Calculated properties

InGaZnO4 (space group R3m) doped with 1.4×10²¹ cm⁻³ B on 11.1% of the In sites, non-SOC calculation, crystal with distinct Ga and Zn layers, ordered array of charge-neutral dopants, local symmetry Cs, undoped lattice constants from r2SCAN / HSE06 on r²SCAN geometries (remark: this method missed its lab check; another form is close in energy, and other methods may prefer it) / calculated change in the band gap on doping (between the host-like band edges): -0.052 eV
ZnTe (F-43m) with N on 6.25% of the Te sites (1.1×10²¹ cm⁻³), periodic array of neutral dopants, at the undoped r2SCAN+rVV10 lattice, no spin-orbit coupling / HSE06 on r²SCAN geometries (remark: this method missed its lab check) / calculated change in the band gap on doping (between the host-like band edges): -0.560 eV
germanium-doped anatase TiO2 (I41/amd), 6.25% Ti-site substitution, 1.8×10²¹ cm⁻³, periodic charge-neutral doping, pristine r2SCAN lattice constants, SOC not included / r²SCAN (remark: the same calculation in HSE06 missed its lab check; other states lie between the host-like edges) / calculated change in the band gap on doping (between the host-like band edges): 0.054 eV
P-4m2 InAlP2 doped with 1.4×10²¹ cm⁻³ Zn (12.5% of the In sites), chemically ordered alloy, periodic neutral impurities, r2SCAN lattice of the undoped host, spin-orbit coupling neglected / r²SCAN (remark: the same calculation in HSE06 missed its lab check) / calculated change in the band gap on doping (between the host-like band edges): 0.001 eV
antimony-doped InP (F-43m) with a dopant concentration of 3.1×10²⁰ atoms/cm³ (1.56% of the phosphorus replaced), periodically repeated neutral impurity, at the pure host's r2SCAN+rVV10 lattice constants, SOC not included / LAK on r²SCAN geometries (remark: the same calculation in HSE06 missed its lab check) / calculated change in the band gap on doping (between the host-like band edges): -0.034 eV
Fd-3m diamond doped to a level of 2.8×10²¹/cm³ by replacing 1.56% of its C with Ge, periodic charge-neutral doping, pristine r2SCAN lattice constants, SOC not included / HSE06 on r²SCAN geometries (remark: this method missed its lab check; other states lie between the host-like edges) / calculated change in the band gap on doping (between the host-like band edges): -0.236 eV
cubic BN (F-43m) containing 5.3×10²¹ cm⁻³ substitutional Sn on B sites (6.25% site fraction), periodic charge-neutral doping, pristine r2SCAN lattice constants, SOC not included / TASK on r²SCAN geometries (remark: the same calculation in HSE06 missed its lab check) / calculated change in the band gap on doping (between the host-like band edges): -0.429 eV
Te-doped 2H-WS2 (P63/mmc) with 2.08% of S sites substituted (7.7×10²⁰ cm⁻³), layered bulk, neutral dopants in a periodic supercell, undoped r2SCAN+rVV10 lattice parameters, without SOC / LAK on r²SCAN+rVV10 geometries (remark: the same calculation in HSE06 missed its lab check) / calculated change in the band gap on doping (between the host-like band edges): -0.034 eV
silicon-doped BP (F-43m) with a dopant concentration of 6.7×10²⁰ atoms/cm³ (1.56% of the phosphorus replaced), periodic charge-neutral doping, pristine r2SCAN lattice constants, SOC not included / HSE06 on r²SCAN geometries (remark: this method missed its lab check) / calculated change in the band gap on doping (between the host-like band edges): -0.102 eV
tin-doped InAs (F-43m) with a dopant concentration of 5.6×10²⁰ atoms/cm³ (3.12% of the arsenic replaced), periodically repeated neutral impurity, at the pure host's r2SCAN+rVV10 lattice constants, SOC not included / TASK on r²SCAN geometries (remark: the same calculation in HSE06 missed its lab check) / calculated change in the band gap on doping (between the host-like band edges): -0.124 eV
Mo_Ga-substituted α-Ga2O3 (R-3c) at an Mo fraction of 1.56% on the Ga site, 6.5×10²⁰ cm⁻³, periodic charge-neutral doping, pristine r2SCAN lattice constants, SOC not included / r²SCAN (remark: not checked against measurements; other states lie between the host-like edges) / calculated change in the band gap on doping (between the host-like band edges): 0.066 eV
heavily zirconium-doped GaAs (F-43m, 1.4×10²¹ dopant atoms/cm³ on 6.25% of the gallium sites), periodic charge-neutral doping, pristine r2SCAN lattice constants, SOC not included / LAK on r²SCAN geometries (remark: not checked against measurements) / calculated change in the band gap on doping (between the host-like band edges): 0.320 eV